compound & space group & case & method & remark & result \\
\hline
zincblende BP & - & $\mathrm{Cl_{P}}$ defect, defects of charge +2, ignoring scattering from mobile carriers & PBEsol (partly with r²SCAN force constants) + T-matrix and Boltzmann transport & the same calculation in r2SCAN missed its lab check on dopants that give free carriers; from a small supercell, whose images affect the defect strongly & number density of defects degrading the 300 K lattice thermal conductivity by 10% 1.9e+18 cm⁻³; number density of defects degrading the 300 K lattice thermal conductivity by 50% 3.9e+19 cm⁻³ \\
diamond-cubic Ge & Fd-3m & Pb on Ge's site, neutral & PBEsol (partly with r²SCAN force constants) + T-matrix and Boltzmann transport & the same calculation in r2SCAN missed its lab check; the host's gap nearly or wholly closes in this functional & number density of defects degrading the 300 K lattice thermal conductivity by 10% 8.2e+18 cm⁻³; number density of defects degrading the 300 K lattice thermal conductivity by 50% 2.1e+20 cm⁻³ \\
ZnInGaO$_{4}$ & R3m, No. 160 & $\mathrm{La_{Zn}}$ defect, ordered structure, charge state +1, phonon-carrier scattering neglected, directionally averaged & HSE06 (partly with r²SCAN force constants) + T-matrix and Boltzmann transport & the same calculation in r2SCAN missed its lab check on dopants that give free carriers; the defect's scattering is probably a little low; the real, disordered material conducts heat much less well & number density of defects degrading the 300 K lattice thermal conductivity by 10% 7.3e+18 cm⁻³; number density of defects degrading the 300 K lattice thermal conductivity by 50% 2e+20 cm⁻³ \\
monoclinic Ga$_{2}$O$_{3}$ & - & $\mathrm{F_{i}}$ defect, -1 charge state, excluding phonon scattering by free carriers, isotropic average & r²SCAN + T-matrix and Boltzmann transport & this method missed its lab check on dopants that give free carriers; the defect's scattering is probably a little low & number density of defects degrading the 300 K lattice thermal conductivity by 10% 6.7e+19 cm⁻³ \\